First-principles data

Q: What does r2SCAN give for TiRhAs [Pnma]?
A: The C11 is 271 GPa, the C12 is 142 GPa, the C13 is 132 GPa, the C22 is 283 GPa, the C23 is 160 GPa and the C33 is 335 GPa.

Task: estimate the r2SCAN result for RuTiHf2 [P4/mmm].
Answer: C11 275 GPa, C12 82.6 GPa, C13 95.2 GPa, C33 172 GPa, C44 71.7 GPa and C66 52.1 GPa

Q: What does r2SCAN give for Ca2Au3Zn4In [P-4m2]?
A: The C11 is 79.0 GPa, the C12 is 69.2 GPa, the C13 is 70.4 GPa, the C33 is 114 GPa, the C44 is 22.6 GPa and the C66 is 22.8 GPa.

Task: estimate the r2SCAN result for Co2YLaSi4 [Amm2].
Answer: C11 217 GPa, C12 63.5 GPa, C13 94.6 GPa, C22 187 GPa, C23 80.1 GPa and C33 197 GPa

Q: What does r2SCAN give for BiPtPd4 [C2/m]?
A: The C46 is -16.6 GPa.

Q: What does r2SCAN+rVV10 give for ZnRb2Br4 [P21/c]?
A: The C11 is 20.7 GPa, the C12 is 11.0 GPa, the C13 is 11.7 GPa, the C22 is 31.2 GPa, the C23 is 10.7 GPa and the C33 is 21.9 GPa.

Q: What does r2SCAN+U give for NiMg14CuO16 [Pmmm]?
A: The C44 is 143 GPa, the C55 is 142 GPa and the C66 is 149 GPa.

Task: estimate the r2SCAN+U result for MnCrTiP3O12 [R3c].
Answer: C11 250 GPa, C12 112 GPa, C13 95.9 GPa, C33 217 GPa, C44 64.4 GPa and C14 -3.6 GPa

Q: What does r2SCAN give for Mo2TaSi6 [C222]?
A: The C11 is 409 GPa, the C12 is 75.5 GPa, the C13 is 117 GPa, the C22 is 432 GPa, the C23 is 105 GPa and the C33 is 477 GPa.

Q: What does r2SCAN give for PtV3B4 [Pmmm]?
A: The C44 is 195 GPa, the C55 is 198 GPa and the C66 is 221 GPa.

Q: What does r2SCAN give for Rh3NiSr2 [R-3m]?
A: The C11 is 159 GPa, the C12 is 90.5 GPa, the C13 is 75.2 GPa, the C33 is 153 GPa, the C44 is 40.1 GPa and the C14 is 3.5 GPa.

Q: What does r2SCAN+rVV10 give for YSrSe2 [R-3m]?
A: The C11 is 115 GPa, the C12 is 31.1 GPa, the C13 is 47.4 GPa, the C33 is 103 GPa, the C44 is 57.8 GPa and the C14 is 22.6 GPa.

Q: What does r2SCAN give for Al2ZnSe4 [Fd-3m]?
A: The C11 is 105 GPa, the C12 is 61.1 GPa and the C44 is 57.7 GPa.

Task: estimate the r2SCAN result for Heusler InAg2Gd.
Answer: C11 101 GPa, C12 73.8 GPa and C44 40.5 GPa

Task: estimate the r2SCAN result for WIrP [Pnma].
Answer: C11 379 GPa, C12 189 GPa, C13 240 GPa, C22 448 GPa, C23 164 GPa and C33 484 GPa

Q: What does r2SCAN give for ZnAuNi6N2 [Fm-3m]?
A: The C11 is 356 GPa, the C12 is 157 GPa and the C44 is 48.5 GPa.